Simulation summary

Q: What does r2SCAN give for Ga-doped 3C-SiC (F-43m) with 3.7% of the C sites substituted (1.8×10²¹ cm⁻³) (periodic dopants in charge state q = 0, undoped lattice parameters from r2SCAN, w/o SOC) (remark: not checked against measurements)?
A: The spin magnetic moment per dopant atom is 0.78 μ_B, the atom-resolved magnetic moment M(Ga) is 0.18 μ_B and the spin magnetic moment on the atoms coordinating Ga is 0.14 μ_B.

Q: What does RPBE give for F at the Cu Σ3 (111)[1$\bar{1}$0] symmetric tilt GB (fcc) (A = 0.66 nm² per solute) (remark: only its sign in r2SCAN was checked against measurements)?
A: The solute-induced change in the work of separation per solute atom in the Rice-Wang model, lowest-energy site on either fracture surface (negative = embrittling) is -2.23 eV.

Task: estimate the ωB97M-V//ωB97X-D3(BJ) result for the gas-phase dissociation In(OEt)⁻ → In⁻ + OEt (remark: not checked against measurements; an atom's spin-orbit lowering may be too small; a structure keeps a stray imaginary mode).
Answer: E$_{diss}$ at 0 K 3.23 eV

Task: estimate the B2GP-PLYP-D3(BJ)//ωB97X-D3(BJ) result for gaseous BCl3(NCMe) (name: (acetonitrile)trichloroboron) (remark: not checked against measurements).
Answer: first vertical ionization energy 9.98 eV, adiabatic ionisation potential (AIP) 9.56 eV, adiabatic electron affinity (AEA) 1.24 eV and VDE (anion) 2.92 eV

Q: What does r2SCAN+rVV10 give for Pca2₁ Hf$_{0.25}$Zr$_{0.75}$O$_2$ with 12.5% Gd on cation sites, compensated by vacancies on 3.12% of O sites (no applied stress, one SQS realization with cell contents Zr$_{21}$Hf$_7$Gd$_4$O$_{62}$) (remark: the polar phase is strongly distorted; a more distorted form of the stress-free polar phase is lower; linear only in small fields)?
A: The average clamped static dielectric constant is 29.3, the ε$_a$ at fixed strain (static, long axis) is 22.6, the ε$_{22}$^S (static) is 31.3 and the static k value along the polar c axis at fixed strain is 34.0.

Q: What does r2SCAN on HSE06 geometries give for Cu$_\text{i}$ in corundum (alumina) (charge 0, spin 1/2, about C1 symmetry, nucleus: O with 4 Al at 1.80 to 2.21 Å and 1 Cu at 2.22 Å, 2.21 Å from the atom with the most spin) (remark: this charge is never the stable one)?
A: The e²qQ/h for ¹⁷O is 2.07 MHz and the spin density integrated over the atom's Voronoi cell is 0.105 electrons.

Task: estimate the r2SCAN+rVV10 result for a Mo atom (in MoO2; bonded to 2 O, and to 2 O of the surface) of the adsorbed product of the step MoO2Cl* → MoO2* + Cl* (earlier: MoO2Cl2 dissociates at its bond to Cl) on pristine anatase TiO$_2$(101) (surface coverage 0.86 nm⁻²) (remark: the product may have lower forms).
Answer: min. Mo-O bond distance 1.67 Å, maximum Mo–O bond length 1.80 Å, shortest Mo(adsorbate)–O(surface) bond length 1.79 Å, longest Mo–O bond length to the surface 1.87 Å and z − z(top heavy atom of the adsorbate-free surface) 1.4 Å

Q: What does LDA give for a parallel InSe bilayer along the AbbA BccB → AbbA CaaC sliding path (4 GPa pressure applied perpendicular to the layers, first letter is the lowest site, anion sites in capitals) (remark: not checked against measurements)?
A: The monolayer C$_{11}$^2D is 57.5 N/m and the monolayer C$_{12}$^2D is 16.5 N/m.

Task: estimate the r2SCAN result for a Zn atom (with a share of the trapped electrons; neighbours O at 1.99, 2.03 and 2.12 Å; nearest metal Ga at 2.46 Å; 4.63 Å from the defect) at interstitial H (charge -1; as a hydroxyl; nearest metals In at 2.6 Å, In at 2.6 Å, Ga at 2.7 Å, Ga at 2.8 Å and In at 2.8 Å) in low-density a-InGaZnO$_4$ (ρ = 5.24 g/cm³) (remark: such values missed their lab check; a learned potential made the glass; metals trap two of the electrons, and in HSE06 such forms are almost never as stable as charge +1).
Answer: ⁶⁷Zn quadrupole coupling C_Q (eQV_zz/h) 21.4 MHz and electric-field-gradient (EFG) asymmetry η 0.38

Q: What does HSE06 ΔSCF on r2SCAN geometries give for a Zn atom (neighbours O at 1.87, 1.97 and 1.99 Å; H at 1.91 Å; nearest metal In at 3.02 Å; 1.91 Å from the defect) at an O vacancy holding one H (charge +1; as H on metal; the missing O was bonded to 3 In and 1 Zn; nearest metals Zn at 2.0 Å, In at 2.2 Å, In at 2.5 Å, In at 2.5 Å and In at 3.6 Å) in amorphous InGaZnO_x (In/Ga/Zn molar ratio 3/1/2) (remark: not checked against measurements; a learned potential made the glass; without the cell's charged background, about 0.2 eV higher per unit of positive charge)?
A: The Zn 2p XPS binding energy shift vs. the mean over Zn atoms in the defect-free film is 0.52 eV.

Q: What does RPBE + a Boltzmann size-effect model give for delta′-Al3Li (Pm-3m) (averaged over orientations, single crystal with fully diffuse surfaces) (remark: not checked against measurements; its bulk resistivity comes from a calculation that missed its lab check)?
A: The 295 K resistivity of a square nanowire, 5 nm × 5 nm cross-section is 21.0 micro-ohm cm, the 295 K resistivity of a square nanowire, 10 nm × 10 nm cross-section is 13.0 micro-ohm cm, the 295 K resistivity of a square nanowire, 20 nm × 20 nm cross-section is 8.94 micro-ohm cm and the 295 K resistivity of a square nanowire, 50 nm × 50 nm cross-section is 6.49 micro-ohm cm.

Q: What does r2SCAN give for interstitial H in IrSi (Pnma) (most stable site with zero-point energy, H next to 3 Ir and 2 Si, H taken from H2 gas) (remark: not checked against measurements)?
A: The E$_{sol}$ (with ZPE) is 0.63 eV.

Q: What does PBE0-D3(BJ) on r2SCAN+rVV10 geometries give for the reaction Si-C + H2S → Si-SH + H-C of one molecule with one Si-C bond in hydrogenated amorphous SiCN with 39 atomic percent hydrogen (simulated as Si$_{36}$N$_{22}$C$_{28}$H$_{54}$) (at a representative 1.85 Å Si–C bond, attacked Si coordinated by 1 H, 1 N and 2 C, leaving C by 1 H and 3 Si at 106°, 110° and 116° to the bond) (remark: the same calculation in r2SCAN+rVV10 missed its lab check on reaction energies; the glass is a bond-switching model)?
A: The energy change on reaction, starting from the free gas and the gas-free glass (negative when favoured) is 1.08 eV.

Q: What does r2SCAN give for interstitial W in YAG (Y3Al5O12) (Ia-3d) (remark: the spin is unsure; a lower state may be missing)?
A: The number of unpaired electrons in the +6 charge state is 0.0, the number of unpaired electrons in the +5 charge state is 1, the number of unpaired electrons in the +4 charge state is 2, the number of unpaired electrons in the +1 charge state is 1, the number of unpaired electrons in the 0 charge state is 0.0 and the m$_{loc}$(W), q = +5, PAW-sphere projection is 0.82 μ_B.

Task: estimate the ωB97M-V/SMD//B3LYP-D4 result for the cleavage of the Si–N bond of the silicon nitride cluster model Si(NH$_2$)$_3$-N(SiH$_3$)$_2$ by H$_2$SO$_4$ in aqueous solution (associative mechanism, 3 additional explicit waters, preformed etchant complex at 1 mol/L) (remark: this method missed its lab check; in ωB97M-V/SMD it lies below a neighboring minimum, so is no barrier from that side).
Answer: Gibbs energy ΔG of transition state 2 (transfer of hydrogen) relative to the infinitely separated reactants at 25 °C -47.3 kJ mol⁻¹

Q: What does HSE06-D3(BJ)//r2SCAN+rVV10 give for the reaction O-H* + Ta(NtBu)(NMe2)3 → O-Ta(NtBu)(NMe2)2* + HNMe2 (Ta(NtBu)(NMe2)3 = (tert-butylimido)tris(dimethylamido)tantalum) at a full inhibitor layer of (dimethylamino)trimethylsilane (bound by SiMe3(NMe2) + H* → SiC3H9* + C2H7N; 0.7 per nm²) on methyl-functionalized amorphous SiO$_2$ (model of SiOCH) with 2.8 Si-CH$_3$/nm² and 1.4 OH/nm² (slab cell with a surface area of 1.45 nm²) (remark: not checked against measurements; one patch of a glass that a learned potential made; the slab may have a lower form)?
A: The apparent barrier (transition state vs. separated reactants) is -0.40 eV, the barrier height measured from the adsorbed state is 0.69 eV, the adsorbed-product state energy with respect to the isolated reactants is -1.39 eV and the ΔE, separated reactants → separated products is -0.93 eV.

Task: estimate the r2SCAN+rVV10 result for polar orthorhombic (Pca21) HfO2 (clamped to the polar phase's (111) plane at 0% biaxial strain, in its own lowest orientation) (remark: not checked against measurements).
Answer: smallest of the three pseudocubic lattice parameters 5.018 Å, intermediate axis length of the pseudocubic unit cell 5.043 Å and length of the longest pseudocubic cell edge 5.231 Å

Task: estimate the HSE06 ΔSCF on r2SCAN geometries result for a Ga atom (neighbours O at 1.89, 1.92, 2.01 and 2.08 Å; H at 1.53 Å; nearest metal Ga at 2.77 Å; 1.53 Å from the defect) at an O vacancy holding two H (charge 0; as two H on metals; the missing O was bonded to 3 Ga; nearest metals Ga at 2.0 Å, Ga at 2.0 Å, Ga at 2.5 Å, Ga at 3.2 Å and Ga at 3.6 Å) in amorphous In-Ga oxide (In:Ga = 1:5) (remark: not checked against measurements; a learned potential made the glass).
Answer: Ga 2p XPS binding energy shift vs. the mean over Ga atoms in the defect-free film -0.68 eV

Q: What does LAK ΔSCF on r2SCAN geometries give for a Ta atom (bonded to 5 N at 2.08 to 2.24 Å; in the electrode's outer plane) in a stack of amorphous SiO2 between TaN(001) electrodes with 4.0 more O per nm² (remark: atoms' shifts narrowly missed their lab check; one small model of the interface)?
A: The E$_B$^F(Ta 4f, solid) − E$_B$^V(Ta 4f, TaF$_5$ gas) is -11.62 eV and the shift in Ta 4f binding energy from its average over the electrode's interior tantalum atoms is 0.11 eV.

Q: What does r2SCAN give for the γ-line for a rigid shift of 1/2[1$\bar{1}$0] on the (111) plane of aluminum antimonide (F$\bar{4}$3m) (shuffle set, normal strain of +3% (positive = tensile), energies as enthalpies at that constant normal stress) (remark: not checked against measurements)?
A: The unstable stacking-fault energy, also relaxed sideways is 956 mJ/m² and the normalised shear displacement at the peak of the γ-line, relaxed laterally and along the normal is 0.5.

Q: What does r2SCAN-D4/SMD//B3LYP-D4 give for the wet-etch step in which aqueous H$_2$O$_2$ breaks the Zr-O bond of the ZrO$_2$ cluster model Zr(OH)$_3$-OZr(OH)$_3$ while keeping its own O-O bond (extra explicit waters: 3, etchant: 1 M, path: new group binds to the metal first) (remark: this method missed its lab check; the change with temperature is unreliable; the metal has fewer neighbors than in many solids, so may react far more easily than its film; the metal may hold too few waters; ωB97M-V's barriers on metals are below measured ones; forms with a further bridge, which can be much lower, were left out)?
A: The log10 k (Eyring, per bond, k in s⁻¹, 80 °C, 1 M etchant) is 4.3.

Q: What does ωB97M-V//ωB97X-D3(BJ) give for the gas-phase ion-pair formation e⁻ + AlH2(NEt2) → AlH(NEt2)⁺ + H⁻ + e⁻ (remark: not checked against measurements)?
A: The E$_{th}$ (thermochemical, 0 K) is 8.88 eV.

Q: What does PBE0-D3(BJ) on r2SCAN+rVV10 geometries give for the reaction Ti-O + H2O → Ti-OH + H-O of one molecule with one Ti-O bond in TiSi$_2$O$_6$ with an amorphous structure (local environment of one typical 1.79 Å bond: 4 O around the attacked Ti, 1 Si and 1 Ti on the leaving O, whose remaining bond makes 165° with that bond) (remark: a learned potential made the glass)?
A: The calculated supercell bandgap at the Γ point prior to insertion of the molecule is 5.76 eV and the calculated Γ-point band gap of the supercell in the pre-reaction complex is 5.85 eV.

Q: What does HISS give for a near-interface Si dangling-bond defect backed by one N and two C at nitrided SiO$_2$ on 4H-SiC(11$\bar{2}$0) (0.6 Å into the 4H-SiC from interface 1, total charge 0, reaction: Si-F + H2O → Si-OH + HF) (remark: one path at one site in one model; an end point may not be fully relaxed; more than one step, with one saddle converged; not checked against measurements)?
A: The reverse activation energy is 0.45 eV.

Q: What does transition-state theory with Eckart tunneling on ωB97M-V//ωB97X-D3(BJ) give for the gas-phase addition pathway from WOCl$_4$ + H$_2$ to WH(OH)Cl$_4$ (remark: not checked against measurements; may be far slower at low pressure)?
A: The log10 of the fraction of collisions leading to reaction at 100 °C (high-pressure limit) is -30.4, the log10 of the fraction of collisions leading to reaction at 200 °C (high-pressure limit) is -24.9, the log10 of the fraction of collisions leading to reaction at 300 °C (high-pressure limit) is -21.2 and the log10 of the fraction of collisions leading to reaction at 400 °C (high-pressure limit) is -18.6.

Q: What does a collision-limit estimate on ωB97M(2)//PBE0-D3(BJ) give for the gas-phase reaction In(allyl)Me2 → InMe2 + allyl (remark: not checked against measurements)?
A: The log10 of an upper bound on the high-pressure rate constant in s⁻¹ at 200 °C is -4.8, the log10 of an upper bound on the high-pressure rate constant in s⁻¹ at 300 °C is -0.7 and the log10 of an upper bound on the high-pressure rate constant in s⁻¹ at 400 °C is 2.2.

Q: What does HSE06 give for chlorine incorporated in place of oxygen in an amorphous oxide of In, Ga and Zn in the atomic ratio 2:1:1 (per-site values, averaged) (remark: a learned potential made the glass; not checked against measurements; some of its traps are shallow in r2SCAN, and may ionise in a larger cell)?
A: The transition level ε(1+/1-) measured down from the CBM is -0.63 eV.

Q: What does r2SCAN give for Si-site Cl at the commensurate tetragonal MoSi$_2$(110)/TiN(111) heterointerface, N-terminated on the TiN side (solute substitution for Si at a distance of 0.4 Å from the interface plane, one solute per 0.71 nm², 4:9 surface-cell coincidence, 0.1° rotation, strain on TiN 0.9% and 0.6%) (remark: not checked against measurements; an idealized interface, with no sites tried inside the TiN; the solute relaxes over 1 Å off that site)?
A: The bulk-to-segregation-site energy difference for the solute, substitutional in bulk MoSi$_2$ as reference (negative = exothermic segregation) is -1.73 eV.

Task: estimate the HSE06 result for the Ge$_\text{Si}$-N$_\text{Si}$ associate in diamond cubic silicon (charge 0, spin 1/2, about C3v symmetry, nucleus: Si with 4 Si at 2.34 to 2.36 Å, 3.84 Å from the atom with the most spin, mean of 6 alike) (remark: sensitive to the k-mesh; the isotropic part lacks core polarization).
Answer: eigenvalue of A(²⁹Si) closest to zero -3.82 MHz, intermediate-magnitude principal value of the ²⁹Si hyperfine tensor -4.35 MHz and largest-magnitude principal value of the ²⁹Si hyperfine tensor -4.76 MHz

Q: What does DD-PBE0 give for amorphous indium gallium oxide (1:2 In:Ga) with one O replaced by F (at an O site with original Ga–O bond lengths of 1.87, 1.88 and 2.04 Å) (remark: a learned potential made the glass; not checked against measurements; one site in one model)?
A: The O vacancy filling energy relative to ½F$_2$ (q = 0 empty, q = +1 filled, E$_F$ at the CBM, negative if exothermic) is -4.11 eV and the O vacancy filling energy relative to ½F$_2$ (q = +2 empty, q = +1 filled, E$_F$ at the CBM, negative if exothermic) is -4.66 eV.

Task: estimate the HSE06 on r2SCAN geometries result for an In atom (bonded to 5 O; 2.84 Å from the defect) at interstitial H (charge -1; as a hydroxyl; nearest metals In at 2.4 Å, In at 2.7 Å, In at 2.7 Å, In at 2.7 Å and In at 2.8 Å) in amorphous In-Zn mixed oxide with a molar In-to-Zn ratio of 5:1 (remark: such values missed their lab check, which had only other elements; a learned potential made the glass; it may ionize in a larger cell; metals trap two of the electrons, and in HSE06 such forms are almost never as stable as charge +1).
Answer: ¹¹⁵In NQCC (C_Q) 211 MHz

Task: estimate the optB88-vdW//rev-vdW-DF2 result for the reaction Al(N(CH3)2)(CH3)2* → Al(CH3)2* + N(CH3)2* on Al-terminated Al3Ta(110) (remark: this method puts whole depositions too far uphill).
Answer: ΔE of reaction with adsorbates at infinite separation 0.41 eV